Computed values

1. Mn2Zn2C in P-3m1: r2SCAN meta-GGA enthalpy of formation -0.1 eV/atom
2. Cu4CrSe5 in P-3m1: r2SCAN+rVV10 (remark: the magnetic order is undecided) maximum local moment m<sub>max</sub> 2.90 μ_B, saturation magnetization 0.15 T, absolute value of the spin polarization at E<sub>F</sub> 10 %, energy change from FM to the most stable non-FM ordering 0.0 meV per magnetic atom
3. GeO<sub>4</sub>Sn<sub>2</sub> in Pc: r2SCAN+rVV10 total magnetic moment per atom 0.0 μ_B/atom
4. indium tin antimonide InSn<sub>3</sub>Sb in C2/m: r2SCAN meta-GGA bulk modulus B<sub>0</sub> 41 GPa
5. MgF<sub>2</sub> (magnesium fluoride) in I-42d: r2SCAN meta-GGA ρ<sub>calc</sub> 2.01 g/cm³, cohesive energy (E<sub>coh</sub>) 4.75 eV/atom; vs experiment: MgF2 (P42/mnm): cohesive energy 4.91 eV per atom (heats of formation); MgF2 (sellaite, P42/mnm): density 3.15 g/cm³ (298 K)
6. ScFe in C2/m: r2SCAN meta-GGA energy relative to competing phases 33 meV per atom, total density of states (TDOS) at E<sub>F</sub> 0.56 per eV per atom
7. ZrNbAl intermetallic in P2/m: r2SCAN meta-GGA total magnetic moment per atom 0.0 μ_B/atom
8. ZrTiVO6 in P212121: r2SCAN+U mean atomic volume 10 Å³/atom
9. SrMgZr3CN4 in R3m: r2SCAN meta-GGA mean atomic volume 13 Å³/atom
10. niobium telluride Nb<sub>2</sub>Te<sub>5</sub> in Cmcm: r2SCAN+rVV10 mean atomic volume 29 Å³/atom
11. scandium titanium vanadium nitride ScTiVN<sub>3</sub> in Imm2, double counting: fixed, bands: r2scan, kelvin: 600: r2SCAN+DMFT at 600 K with a fixed double counting, paramagnetic paramagnetic DMFT band gap 0.0 eV, largest dynamically screened local magnetic moment along a single axis in the paramagnetic phase (DMFT) 1.22 μ_B, largest DMFT instantaneous local moment m<sub>inst</sub> along the spin quantisation axis 2.05 μ_B
12. LiMo<sub>2</sub>O<sub>15</sub>P<sub>3</sub>RhTl in P2<sub>1</sub>/m: r2SCAN+U maximum local moment m<sub>max</sub> 0.44 μ_B, saturation magnetization 0.00 T, energy change from FM to the most stable non-FM ordering -61 meV per magnetic atom
13. Sr2Co2ScN3 in P2/m: r2SCAN meta-GGA enthalpy of formation -0.9 eV/atom
14. As<sub>2</sub>BaMn<sub>4</sub>Te<sub>2</sub> in I4/mmm: HSE06 hybrid DFT computed E<sub>gap</sub> 1.3 eV
15. copper cobalt scandium oxide Cu<sub>2</sub>CoScO<sub>5</sub> in C2/m: r2SCAN+U enthalpy of formation -1.7 eV/atom
16. Al2Mo4O9 in P321: r2SCAN+U enthalpy of formation -2.4 eV/atom
17. BaLa3Y2ScHfO12 in P1, (001) surface: r2SCAN meta-GGA surface energy σ 1.2 J/m^2
18. F<sub>8</sub>Mn<sub>2</sub>Na<sub>8</sub>O<sub>3</sub>Zn in Cm: r2SCAN+U modulus of elasticity in shear 41 GPa, Young's modulus 100 GPa
19. rubidium copper palladium sulfide Rb<sub>8</sub>Cu<sub>3</sub>Pd<sub>9</sub>S<sub>16</sub> in P2/m: r2SCAN+rVV10 modulus of elasticity in shear 12 GPa, Young's modulus 33 GPa
20. KNi6O12 in I4/m, (100) surface: r2SCAN meta-GGA surface energy σ 0.8 J/m^2
21. Y2ScNi2Bi5 in P21/m: r2SCAN+rVV10 ρ<sub>calc</sub> 8.98 g/cm³, energy relative to competing phases 59 meV per atom, cohesive energy (E<sub>coh</sub>) 4.16 eV/atom, total density of states (TDOS) at E<sub>F</sub> 0.15 per eV per atom
22. magnesium titanium oxide Mg<sub>3</sub>Ti<sub>3</sub>O<sub>8</sub> in C2/c: r2SCAN+U largest altermagnetic band splitting 0.11 eV, average AM spin splitting 0.029 eV, energy gain of the most stable altermagnetic configuration over the lowest non-altermagnetic one -0.2 meV per magnetic atom
23. Ca2LaSe in P4/nmm: r2SCAN meta-GGA bulk modulus B<sub>0</sub> 31 GPa
24. Cr2Se2S in Pna21: r2SCAN+rVV10 enthalpy of formation -0.8 eV/atom
25. nickel cobalt vanadium oxide NiCoV<sub>2</sub>O<sub>7</sub> in Cc: r2SCAN+U bulk modulus B<sub>0</sub> 83 GPa
26. nickel gallium oxide Ni<sub>2</sub>Ga<sub>2</sub>O<sub>5</sub> in P-1: r2SCAN+U enthalpy of formation -1.8 eV/atom
27. Nb2VN3 in P-6m2: r2SCAN meta-GGA mean atomic volume 10 Å³/atom
28. Cu<sub>2</sub>MnNaO<sub>12</sub>Tc<sub>4</sub> in Immm: r2SCAN+U+rVV10 maximum local moment m<sub>max</sub> 3.44 μ_B, saturation magnetization 0.00 T, energy change from FM to the most stable non-FM ordering -207 meV per magnetic atom
29. Al<sub>4</sub>As<sub>2</sub>Se<sub>3</sub> in Fdd2: r2SCAN+rVV10 ρ<sub>calc</sub> 3.82 g/cm³, energy relative to competing phases 6 meV per atom, cohesive energy (E<sub>coh</sub>) 4.06 eV/atom
30. ZrSnSe3 in Pnma: G₀W₀@r2SCAN (with r2SCAN's spin-orbit coupling added) computed min. direct gap (G0W0, incl. SOC) 1.56 eV, computed offset of the smallest direct gap above the band gap in G0W0 with SOC 0.00 eV
31. LaYMgO4 in P-3m1: the learned potential PET-MAD, at its own relaxed structure and not DFT's equilibrium volume predicted by a machine-learned interatomic potential 14.04 Å³/atom, MLFF-predicted E<sub>form</sub> after MLFF relaxation -3.461 eV/atom, energy relative to competing phases from a machine-learning potential at its own optimized geometries 100 meV per atom
32. potassium strontium iron oxide KSrFe<sub>3</sub>O<sub>6</sub> in C222<sub>1</sub>: r2SCAN meta-GGA enthalpy of formation -1.9 eV/atom